First-principles data

K2Sb2STe2Se (space group P1) by PET-OMAD-S (machine-learned potential) (remark: without LO-TO splitting) → highest zone-center phonon frequency 314 cm-1
TaRu₃Ga₂ (space group #123) by PET-MAD-S 1.6 (machine-learned potential) → lowest optical phonon at the zone centre (negative if imaginary) 80.42 cm⁻¹
WC-type NbN (space group P-6m2) by DFT-PBEsol → lattice constant a 2.935 Å, lattice constant c 2.857 Å, density 8.331 g/cm³, mean distance to the nearest neighbour 2.216 Å; vs experimental value: a = 2.95, c = 2.772 Å (WC type, N-deficient, NbN0.80-NbN0.90); NbN (cubic, Fm-3m): density = 8.36 g/cm³ (theoretical density)
orthorhombic Bi₂SiO₅ (space group #36), (100) biaxial strain, ε = -1% by DFT-r2SCAN → longest distance from Si to its first shell of neighbours 1.660 Å, strain normal to the (100) plane 0.710 %
Ag₃Bi (space group #59) by DFT-r2SCAN → lowest optical phonon at the zone centre (negative if imaginary) 40.04 cm⁻¹
ZnSe (space group P3m1), +1% biaxial strain in the (0001) plane by DFT-r2SCAN → static dielectric constant 9.6; vs experimental value: unstrained ZnSe (zincblende, F-43m): static permittivity = 9.2
ordered Al₂Sb₀.₅P₀.₅Bi (space group #82) by MACE-MPA-0 (machine-learned potential) → lowest optical phonon at the zone centre (negative if imaginary) 62.61 cm⁻¹
ordered BeSe₀.₅Te₀.₅ (space group #122) by DFT-r2SCAN → calculated smallest direct gap 2.625 eV